First-principles data

NaFe2BiO6 in R3; SevenNet-0 (machine-learned potential) (remark: doubtful: it relaxed to a cell whose proportions differ from the given one's by over 8%); B0: 111 GPa
CsLiTeO4 in F-43m; PBEsol; B0: 32 GPa
Ti2Nb2CN3 in Amm2; MACE-MPA-0 (machine-learned potential); B0: 295 GPa
NaInGa2S4 in I4/m; HSE06; B0: 31 GPa
CaMg2S3 in Immm; MACE-MPA-0 (machine-learned potential); B0: 66 GPa
Cd4ZnS2Te3 in R3m; PET-MAD-S 1.6 (machine-learned potential); B0: 46 GPa
LaHI2 in R3m; rVV10; B0: 26 GPa
marcasite FeS2; r²SCAN; B0: 156 GPa [observed: bulk modulus = 146.5 GPa (marcasite, 298 K, DAC XRD compression)]
TiMnRhPb in F-43m; PET-OMat-S (machine-learned potential); B0: 168 GPa
RbYSSe in R3m; PBEsol; B0: 43 GPa
Ta2NbWS6 in R3; PET-OMAD-S (machine-learned potential); B0: 145 GPa
Sc2AlN3 in C2/m; PBEsol; B0: 219 GPa
NbW3CN3 in P3m1; PBEsol; B0: 382 GPa
SnSi5 in I-4m2; PBEsol; B0: 82 GPa
ScRuZn2 in I4/mmm; PBEsol; B0: 140 GPa
Be3Cu5S6Se2 in P3m1; PBEsol; B0: 91 GPa
YZnAs in P-6m2; PBEsol; B0: 83 GPa
Cu2CrS4 in P-42m; LDA; B0: 38 GPa
K2LiSb in F-43m; MACE-MPA-0 (machine-learned potential); B0: 21 GPa
Cr2Sn in I4/mmm; HSE06; B0: 195 GPa
TiNb2CN2 in Amm2; PET-OMat-S (machine-learned potential); B0: 265 GPa
NaInH4 in Cmcm; PET-MAD-S 1.6+D3(BJ) (machine-learned potential); B0: 13 GPa
LaYSc2Au4Ga4 in C2/m; PBEsol; B0: 102 GPa
Sr2Li2CoO2S2 in I4/mmm; PBEsol; B0: 74 GPa
YHf2Al6 in P6/mmm; PBEsol; B0: 104 GPa
NaSrAs in F-43m; PET-MAD-S 1.6 (machine-learned potential); B0: 31 GPa
MgTlO6I in P312; LDA; B0: 136 GPa
Cu3BiSe4 in I-42m; PBEsol; B0: 68 GPa
Mg4LaSi3 in P4/mmm; PET-MAD-S 1.6 (machine-learned potential); B0: 63 GPa
TiCuAl2 in P4/mmm; PBEsol; B0: 126 GPa
Ca2AuAl7 in P-4m2; MACE-MPA-0 (machine-learned potential); B0: 61 GPa
Y2ZrO3 in I4/mmm; PBEsol; B0: 167 GPa